Simulation summary

## TaNb3AsP3 (space group Cm)
HSE03 results
DOS within ~0.4 eV of EF: 0.165 states/eV per atom
excess enthalpy over a mechanical mixture of Cm Nb4AsP3 and Cm Ta4AsP3: -0.147 meV/atom

## B20 PtAl, under biaxial strain of +1.6% in the (111) plane, other dimensions fixed
EAM (force field) results
frequency of the lowest Γ-point optical mode (negative values denote imaginary frequencies): 40.18 cm^-1

## MgCd3Hg2Te6 (space group P3m1), +3.6% uniaxial strain along [1-100]
PBEsol results
atomic volume: 34.6 Å3/atom

## YRuIr (space group Imma), +1.5% biaxial strain in the (001) plane
LDA results
DOS within ~0.2 eV of EF: 1.001 states/eV per atom

## NaAg3TiS4 (space group P-43m)
PBEsol results
remark: without LO-TO splitting
maximum zone-center phonon frequency (no LO-TO splitting): 390 cm^-1

## Mg4SSeTe2 (space group Amm2)
PBEsol results
remark: doubtful
mh* (harmonic average over directions): 0.495 m₀

## SnBr2I2 (space group C2/c), pressurized to 3 GPa
PBEsol+D3(BJ) results
atomic volume: 30.7 Å3/atom

## Sc5FeS6 (space group P-31m)
r2SCAN results
remark: not the ground state
K0: 100 GPa

## HfCu2 (space group I4/mmm)
r2SCAN results
ΔHf: -0.12 eV/atom

## HgSnAsSb (space group R3m)
r2SCAN results
density: 6.718 g/cm³
average nearest-neighbor distance: 2.678 angstrom
lattice parameter along the a axis: 4.486 angstrom
c-axis lattice parameter: 21.95 angstrom
average nearest-neighbor distance at the 4-coordinate Hg site: 2.733 angstrom

## LiH (space group R3m), (0001)-plane biaxial strain: -3%
r2SCAN+D4 results
E_strain: 5.382 meV/atom
direction-averaged in-plane stress σip (positive for tension): -3.797 GPa

## Bi2VSbO8 (space group I-4), pressurized to 20 GPa
r2SCAN results
frequency of the lowest Γ-point optical mode (negative values denote imaginary frequencies): 48.27 cm^-1
average ε∞: 6.340
mean long-wavelength refractive index: 2.518
ne − no: -0.103

## wurtzite GaP (space group P63mc), +1.5% biaxial strain in the (10-10) plane
GFN1-xTB (tight binding) results
E_strain: 4.395 meV/atom
direction-averaged in-plane stress σip (positive for tension): 2.041 GPa

## B7P2Bi3Sb2 (space group R3m)
PBEsol results
remark: without LO-TO splitting
maximum zone-center phonon frequency (no LO-TO splitting): 745 cm^-1

## ordered Hf0.2Zr0.8 (space group Immm)
PBEsol results
atomic volume: 22.0 Å3/atom

## CrC2 (space group P6/mmm), at the lattice parameters of CrB2
PBEsol+DMFT results
highest long-lived on-site d-electron moment in the paramagnetic (PM) phase: 1.908 Bohr magnetons
largest unscreened (instantaneous) d-shell local moment: 2.671 Bohr magnetons